Task: estimate the GGA-PBEsol result for AlMn$_{3}$ (Pm$\bar{3}$n).
Answer: average DOS within approximately ±0.2 eV of the Fermi level 1.391 states/eV per atom, spin polarization ratio near the Fermi energy 17.41 % and highest spin moment of any atom 0.171 μ_B

Task: estimate the LAK result for TaVO$_{4}$ (I$\bar{4}$m2) ((110) in-plane biaxial strain of -1%).
Answer: average DOS within approximately ±0.2 eV of the Fermi level 0.058 states/eV per atom, spin polarization ratio near the Fermi energy 99.73 %, highest spin moment of any atom 1.881 μ_B, strain energy 2.144 meV/atom and ⟨σ$_{∥}$⟩ (tension positive) -2.530 GPa

Q: What does GGA-PBEsol give for IrWO4 (Cmmm) (at 5 GPa)?
A: The average DOS within approximately ±0.2 eV of the Fermi level is 0.261 states/eV per atom.

Q: What does GGA-PBE give for In3AlNSb3 (Pmm2) (+1% biaxial strain in the (001) plane)?
A: The average DOS within approximately ±0.2 eV of the Fermi level is 0.185 states/eV per atom, the strain energy is 1.011 meV/atom and the ⟨σ$_{∥}$⟩ (tension positive) is 0.617 GPa.

Q: What does GGA-PBE give for GePb$_{7}$ (P$\bar{4}$3m)?
A: The average DOS within approximately ±0.2 eV of the Fermi level is 0.299 states/eV per atom.

Task: estimate the GGA-PBE result for zinc silicon nitride (ZnSiN$_{2}$) (P$\bar{6}$m2) (under 8 GPa pressure).
Answer: average DOS within approximately ±0.2 eV of the Fermi level 0.358 states/eV per atom and mean Fermi speed 3.746 10⁵ m/s

Q: What does MS2 give for a sheet of Ta$_{2}$SiTe$_{2}$?
A: The average DOS within approximately ±0.2 eV of the Fermi level is 0.274 states/eV per atom.

Task: estimate the SCAN result for RuIrSi$_{2}$ (Pmn2$_{1}$).
Answer: average DOS within approximately ±0.2 eV of the Fermi level 0.258 states/eV per atom